RbAcCr₂O₈ (space group P3̄m1, no. 164) / r2SCAN / occupation n_4p per Rb atom 6.0 / mean energy of the filled rubidium 4p states measured from the valence band edge -8.02 eV / occupation n_3d per Cr atom 3.9 / mean energy of the filled chromium 3d states measured from the valence band edge -3.28 eV / occupation n_6d per Ac atom 0.9 / mean energy of the filled actinium 6d states measured from the valence band edge -2.45 eV
C₅H₅BF₄KNO (space group Pbcm, no. 57) / r2SCAN+rVV10 / occupation n_3p per K atom 6.0 / mean energy of the filled potassium 3p states measured from the valence band edge -11.02 eV / occupation n_2p per B atom 1.0 / mean energy of the filled boron 2p states measured from the valence band edge -5.52 eV / occupation n_2p per C atom 2.7 / mean energy of the filled carbon 2p states measured from the valence band edge -4.44 eV
Ca₃PtGa₃Si₂ (space group P6̄2m, no. 189) / r2SCAN / occupation n_5d per Pt atom 9.1 / centroid of the occupied Pt 5d PDOS (E_F = 0) -3.23 eV / occupation n_4s per Ga atom 1.2 / centroid of the occupied Ga 4s PDOS (E_F = 0) -6.42 eV / occupation n_4p per Ga atom 2.4 / centroid of the occupied Ga 4p PDOS (E_F = 0) -3.11 eV
NaEuPd2Sn4 (space group Amm2) / r2SCAN / occupation n_5s per Sn atom 1.4 / centroid of the occupied Sn 5s PDOS (E_F = 0) -7.36 eV / occupation n_5p per Sn atom 2.6 / centroid of the occupied Sn 5p PDOS (E_F = 0) -2.91 eV
YCuP (space group P6̄m2, no. 187) / r2SCAN / occupation n_4d per Y atom 2.2 / centroid of the occupied Y 4d PDOS (E_F = 0) -2.86 eV / occupation n_3d per Cu atom 9.6 / centroid of the occupied Cu 3d PDOS (E_F = 0) -4.05 eV / occupation n_3p per P atom 4.1 / centroid of the occupied P 3p PDOS (E_F = 0) -4.14 eV
beta-OsP₄ / r2SCAN / occupation n_5d per Os atom 7.2 / mean energy of the filled osmium 5d states measured from the valence band edge -2.57 eV / occupation n_3p per P atom 3.4 / mean energy of the filled phosphorus 3p states measured from the valence band edge -4.69 eV
Ba3SmRu2O9 (space group P63/mmc) / r2SCAN / occupation n_5p per Ba atom 5.9 / mean energy of the filled barium 5p states measured from the valence band edge -12.20 eV / occupation n_5d per Sm atom 1.4 / mean energy of the filled samarium 5d states measured from the valence band edge -3.76 eV / occupation n_4d per Ru atom 5.7 / mean energy of the filled ruthenium 4d states measured from the valence band edge -4.32 eV
LaMnN₃ (space group P1̄, no. 2) / r2SCAN / occupation n_2p per N atom 3.7 / mean energy of the filled nitrogen 2p states measured from the valence band edge -4.71 eV
Cs3IBr2 (space group P-3m1) / r2SCAN+rVV10 / occupation n_5p per Cs atom 6.0 / mean energy of the filled cesium 5p states measured from the valence band edge -6.77 eV / occupation n_5p per I atom 5.8 / mean energy of the filled iodine 5p states measured from the valence band edge -0.24 eV / occupation n_4p per Br atom 5.8 / mean energy of the filled bromine 4p states measured from the valence band edge -0.80 eV
Sc₂TiMnSi₂ (space group P4̄m2, no. 115) / r2SCAN / occupation n_3d per Sc atom 1.9 / centroid of the occupied Sc 3d PDOS (E_F = 0) -1.80 eV / occupation n_3d per Ti atom 3.0 / centroid of the occupied Ti 3d PDOS (E_F = 0) -1.80 eV / occupation n_3d per Mn atom 5.7 / centroid of the occupied Mn 3d PDOS (E_F = 0) -2.53 eV
SrPtIn3 (space group I4mm) / r2SCAN / occupation n_5d per Pt atom 9.2 / centroid of the occupied Pt 5d PDOS (E_F = 0) -3.07 eV / occupation n_5s per In atom 1.2 / centroid of the occupied In 5s PDOS (E_F = 0) -5.58 eV / occupation n_5p per In atom 2.2 / centroid of the occupied In 5p PDOS (E_F = 0) -2.86 eV
Ti5AlTe2 (space group I4/mcm) / r2SCAN / occupation n_5p per Te atom 4.3 / centroid of the occupied Te 5p PDOS (E_F = 0) -5.17 eV
skutterudite IrAs₃ / r2SCAN / occupation n_5d per Ir atom 7.8 / mean energy of the filled iridium 5d states measured from the valence band edge -3.98 eV / occupation n_4s per As atom 1.7 / mean energy of the filled arsenic 4s states measured from the valence band edge -12.01 eV / occupation n_4p per As atom 3.3 / mean energy of the filled arsenic 4p states measured from the valence band edge -4.53 eV
TlHg₂InF₈ (space group P1̄, no. 2) / r2SCAN / occupation n_6s per Tl atom 1.9 / mean energy of the filled thallium 6s states measured from the valence band edge -1.92 eV / occupation n_6p per Tl atom 0.4 / mean energy of the filled thallium 6p states measured from the valence band edge -3.52 eV / occupation n_5d per Hg atom 9.9 / mean energy of the filled mercury 5d states measured from the valence band edge -5.14 eV
Sc3CoBi (space group P21/m) / r2SCAN / occupation n_3d per Sc atom 1.9 / centroid of the occupied Sc 3d PDOS (E_F = 0) -1.61 eV / occupation n_3d per Co atom 8.0 / centroid of the occupied Co 3d PDOS (E_F = 0) -1.73 eV / occupation n_6s per Bi atom 1.7 / centroid of the occupied Bi 6s PDOS (E_F = 0) -11.40 eV
YMgInTe₃ (space group Cmcm, no. 63) / r2SCAN+rVV10 / occupation n_5p per Te atom 4.7 / mean energy of the filled tellurium 5p states measured from the valence band edge -2.23 eV